Simulation summary

1. Ti4MnIr (space group P4/mmm): HSE06 (remark: doubtful: it includes the strain energy of another functional's geometry) formation energy -0.21 eV per atom
2. HfZrCS(112̄0) surface (space group No. 160), film thickness 6.7 Å: HISS density of electronic states g(E) within roughly 0.2 eV on either side of the Fermi level 0.314 states/eV per atom
3. Ga8Se5S3 (space group P3m1), neutral Se vacancy (site 2 of 5), 48-atom cell, from the pure elements: rVV10 formation energy 2.45 eV
4. Ga₂S₂Te (space group No. 109), Ag at the Ga position, 1/12 substitution: r2SCAN substitution energy 2.61 eV
5. Sc₃In₂Al₃N₈ (space group No. 156), neutral In vacancy defect (site 1 of 2), 48-atom host supercell: r2SCAN total magnetic moment per cell 2.998 μ_B, largest local spin magnetic moment μ_spin 0.749 μ_B
6. Sc₂HfIr₉ (space group No. 123), Pt at the Ir position (site 1 of 4), 1/18 substitution: vdW-DF2 density of electronic states g(E) within roughly 0.4 eV on either side of the Fermi level 0.857 states/eV per atom
7. InSb₃S₂Te₄ (space group No. 1), two-dimensional structure, 1 ML: vdW-DF ionization potential (IP) 5.49 eV
8. LaY₄Se₅ (space group No. 166): PBEsol density of electronic states g(E) within roughly 0.4 eV on either side of the Fermi level 0.494 states/eV per atom
9. zinc-blende MgS: HSE06+BSE refractive index n at 589 nm with electron-hole interaction 2.209; vs measured: MgS (B1, Fm-3m): refractive index 2.271 (at 589 nm)
10. LaCrAs₂(112̄0) surface (space group No. 166), film thickness 6.0 Å: HSEsol (remark: doubtful: it includes the strain energy of another functional's geometry) γ_surf 1.23 J/m²
11. Ti₂NbP (space group No. 63): r²SCAN+D3(BJ) density of electronic states g(E) within roughly 0.4 eV on either side of the Fermi level 0.650 states/eV per atom
12. RhNi₃ (space group No. 139): HSE06 computed energy gap 0.00 eV
13. Ta₄Mo₅(110) surface (space group No. 139), film thickness 6.8 Å: PET-MAD-S 1.6 (machine-learned potential) γ_surf 2.78 J/m²
14. Cu₄Zn₃ (space group No. 148), Cd at the Zn position, 1/12 substitution: WC (remark: doubtful: it includes the strain energy of another functional's geometry) substitution energy 0.62 eV
15. Cu₂ZnSnS₄ (space group No. 82), Re at the Cu position (site 2 of 2), 1/8 substitution: HSE06 computed energy gap between occupied and unoccupied states 0.159 eV
16. In3Ga2P5 (space group Imm2), (010) surface, 10.1 Å film: PBEsol computed energy gap 1.02 eV
17. Sc₄RhAu₂Ag(112̄0) surface (space group No. 166), film thickness 9.4 Å: PBEsol γ_surf 1.28 J/m²
18. MgIn₂Ga₂(100) surface (space group No. 127), film thickness 3.6 Å: PET-MAD-S 1.6 (machine-learned potential) γ_surf 0.64 J/m²
19. Ag₄Al₅(100) surface (space group No. 139), film thickness 4.3 Å: PET-OMat-S (machine-learned potential) γ_surf 0.87 J/m²
20. CaLaCo₄P₄ (space group No. 123), neutral Ca vacancy defect, 40-atom supercell, referenced to the pure elements: r²SCAN+rVV10 (remark: doubtful: it includes the strain energy of another functional's geometry) formation energy 3.59 eV
21. Co₂PtNi₄(010) surface (space group No. 44), film thickness 3.5 Å: EAM (force field) γ_surf 2.22 J/m²
22. Ba5CaMg4 (space group P4/mmm), (101) surface, 8.4 Å film: LDA (remark: doubtful) density of electronic states g(E) within roughly 0.2 eV on either side of the Fermi level 1.058 states/eV per atom
23. RbMnP(101) surface (space group No. 129), film thickness 14.5 Å: r2SCAN mean distance to the closest neighbouring atom 2.642 Å, slab thickness d between the centres of the outermost atoms 13.47 Å, minimum distance between any two atoms 2.197 Å
24. spinel CdIn₂O₄ (space group No. 227), Mg at the In position, 25% Mg-doped: DD-RSH-CAM computed largest gap near EF 2.173 eV, computed energy gap between occupied and unoccupied states 0.000 eV, total magnetic moment per cell 1 μ_B, largest local spin magnetic moment μ_spin 0.162 μ_B